Substitutional Au (AuGe) in alpha-Ge (at the measured lattice, charge 0, spin 1/2, about Cs symmetry, nucleus: Ge with 4 Ge at 2.45 to 2.49 Å, 4.55 Å from the atom with the most spin, mean of 2 alike) was studied in HSE06 hybrid DFT (remark: sensitive to the k-mesh), where its atomic spin population (Voronoi partitioning) equals 0.015 electrons, its s-projected spin magnetization within the atom's PAW sphere equals 0.002 electrons and its N_p↑ − N_p↓ in the atom's PAW sphere equals 0.009 electrons.

The C-Si pair (CO–SiHf) in HfZrO4 (Pc) (polar orthorhombic phase, Hf and Zr in alternate (001) planes, charge -1, spin 1/2, on the O site with 2 Hf and 2 Zr at a mean 2.19 Å, about C1 symmetry, nucleus: Si with 3 O at 1.67 to 1.74 Å and 1 C at 1.87 Å, part of the defect, 1.87 Å from the atom with the most spin) was studied in r2SCAN on HSE06 geometries (remark: this charge is never the stable one), where its atomic spin population (Voronoi partitioning) equals -0.001 electrons.

Interstitial Ta in alpha-Al2O3 (R-3c) (charge 0, spin 1/2, about C1 symmetry, nucleus: Ta with 6 O at 2.16 to 2.22 Å and 2 Al at 2.31 Å, part of the defect and with the most spin) was studied in r2SCAN on HSE06 geometries, where its atomic spin population (Voronoi partitioning) equals 0.678 electrons.

The Ge-La pair (GeZr–LaZr) in monoclinic ZrO2 (P2_1/c) (charge 0, spin 1/2, about C1 symmetry, nucleus: La with 7 O at 2.24 to 2.52 Å, part of the defect, 4.46 Å from the atom with the most spin) was studied in r2SCAN on HSE06 geometries (remark: a lower, rearranged state exists), where its atomic spin population (Voronoi partitioning) equals 0.010 electrons.